bcc La, partner: MgO(001), face: (0 0 1)
functional: r²SCAN+rVV10
r2SCAN+rVV10 work of adhesion to MgO(001): 0.64 J/m²
adhesion-to-cohesion ratio for contact with MgO(001) at the r²SCAN-rVV10 level: 0.41
γ_int with MgO(001) (r2SCAN+rVV10): 1.41 J/m²

Rb₂S(111)/In₆WO₁₂(0001)
functional: r²SCAN+rVV10
interfacial work of separation: 0.357 J/m²
shortest distance across the interface: 2.91 Å
interfacial dipole: -1.63 eV

Ir₃Ge₇(110)/InGaAs₂(100) [zincblende (110)]
functional: r²SCAN+rVV10
shortest distance across the interface: 2.45 Å
interfacial dipole: 0.0692 eV

PdCu₃(110)/rhombohedral LaAlO₃(11-20)
functional: r²SCAN+rVV10
shortest distance across the interface: 1.85 Å
interfacial dipole: 0.323 eV

Ag(100)/CsAu(110) Schottky contact, coincidence cell 2
functional: r²SCAN+rVV10 with HSE06 band edges
remark: this method failed a lab check: a barrier's change between two metals on one substrate
φBn: -0.0627 eV
φBp: 1.13 eV

AlOF (Pnma, no. 62)
functional: r²SCAN
G-modulus: 65 GPa
Young's modulus: 160 GPa

HfS₂ monolayer supported on Ti(10-11)
functional: r²SCAN+rVV10
remark: the sheet didn't stay whole
unrelaxed interfacial cleavage energy: 3.49 J/m²
monolayer–substrate separation: 1.54 Å
work function Φ of the contact: 4.14 eV
vacuum level shift on adding the 2D layer: 0.917 eV

AcOCl(001) with a ZnTe(110) overlayer, coincidence cell 2
functional: r²SCAN+rVV10 with HSE06 band edges
ΔEv (film relative to the substrate): 2.70 eV
ΔEc (film relative to the substrate): -0.962 eV

Li(111)/Ho(0001)
functional: r²SCAN+rVV10
interfacial work of separation: 1.39 J/m²
shortest distance across the interface: 2.95 Å
ΔΦ (film relative to the substrate): -0.479 eV

PdGe(111)/AgAlSe₂(110)
functional: r²SCAN+rVV10
remark: this method failed a lab check: work of separation
interfacial work of separation: 1.15 J/m²

Ni(111) on YOF(0001) (rhombohedral oxyfluoride structure)
functional: r²SCAN+rVV10 with HSE06 band edges
φBn: 3.08 eV

rhombohedral Al₂O₃(01-12) with a K₃Bi(0001) overlayer
functional: r²SCAN+rVV10 with HSE06 band edges
ΔEv (film relative to the substrate): 4.59 eV
ΔEc (film relative to the substrate): -3.44 eV

Pt(111)/AgCoO₂(0001) Schottky contact
functional: r²SCAN+rVV10 with HSE06 band edges
remark: this method failed a lab check: a barrier's change between two metals on one substrate
φBn: 1.48 eV
φBp: 1.31 eV

LaOBr on WSe2
functional: HSE06 with r²SCAN's spin-orbit shift
calculated energy gap of the bottom layer: 1.72 eV
calculated energy gap of the top layer: 5.54 eV

TaNbO2N2 (P21)
functional: r²SCAN
calculated density: 8.64 g/cm^3
signed distance to the hull of all other phases (positive above): 0 meV per atom
cohesive energy: 7.00 eV/atom

ZrGe on SiGe(001)
functional: r²SCAN with HSE06 band edges
φBn: 0.739 eV
φBp: 0.295 eV

Cu(001) deposited on Zr-terminated 211 MAX-structured Zr₂SnC(0001)
functional: r²SCAN+rVV10
interfacial work of separation: 3.68 J/m²
work of adhesion (limited to the metal's work of cohesion): 3.68 J/m²
Young–Dupré contact angle: 34.5 °
equilibrium interfacial distance d0: 2.32 Å

SrBi₂Ta₂O₉(100) with a SiS₂(010) overlayer
functional: r²SCAN+rVV10 with HSE06 band edges
ΔEv (film relative to the substrate): 0.968 eV
ΔEc (film relative to the substrate): 1.11 eV

Ni₃N(11-21)/TeO₂(100)
functional: r²SCAN+rVV10
shortest distance across the interface: 1.90 Å
interfacial dipole: 1.01 eV

a-HfSiO₄ covered by Mg₃Ta
functional: r²SCAN
remark: a learned potential made the glass
Φm of the separated electrode: 3.36 eV

a-Si₂Y₂O₇ on top of 4H-SiC
functional: r²SCAN with hybrid band edges
remark: a learned potential made the glass
ΔEv (barrier for holes): 2.73 eV

MoS2 on BiOI
functional: r²SCAN+rVV10 with HSE06 band edges
remark: this method failed a lab check: barrier for holes
ΔEv (bottom layer relative to the top layer): -0.557 eV

HfRu(100)/ScPtSb(100), coincidence cell 3
functional: r²SCAN+rVV10
remark: this method failed a lab check: work of separation
interfacial work of separation: 2.91 J/m²

LaPt₂(110)/VH₂(111)
functional: r²SCAN+rVV10
interfacial work of separation: 2.18 J/m²
shortest distance across the interface: 1.76 Å
ΔΦ (film relative to the substrate): -1.38 eV

Ca₄NaB₃N₆ (Im-3m, no. 229)
functional: r²SCAN
calculated density: 2.65 g/cm^3
signed distance to the hull of all other phases (positive above): -17 meV per atom
cohesive energy: 5.33 eV/atom

CdAs₂(100)/trigonal La₂O₃(01-11)
functional: r²SCAN+rVV10
interfacial work of separation: 0.599 J/m²
shortest distance across the interface: 2.19 Å
interfacial dipole: 1.60 eV

PdSe2 on WSSe
functional: r²SCAN+rVV10 with HSE06 band edges
ΔEc (top layer relative to the bottom layer): -0.357 eV

HfRu(110)/Cu₃VS₄(110) Schottky contact
functional: r²SCAN+rVV10 with HSE06 band edges
remark: this method failed a lab check: a barrier's change between two metals on one substrate
φBn: 0.940 eV
φBp: 1.06 eV

Im-3m Cs(110) on F-43m GaP(110)
functional: r²SCAN+rVV10
remark: this method failed a lab check: work of separation
interfacial work of separation: 0.715 J/m²

ThNi₂(0001)/SrMg₂N₂(0001)
functional: r²SCAN+rVV10
remark: this method failed a lab check: work of separation
interfacial work of separation: 2.03 J/m²

F-43m TmNiSb(110) on I-42d CuGaS2(110)
functional: r²SCAN+rVV10 with HSE06 band edges
remark: 4f levels left out
ΔEv (film relative to the substrate): 0.928 eV
ΔEc (film relative to the substrate): -0.873 eV

PbS(100) with a Ba₃In₂O₆(001) overlayer
functional: r²SCAN+rVV10 with HSE06 band edges
ΔEv (film relative to the substrate): -2.26 eV
ΔEc (film relative to the substrate): -0.592 eV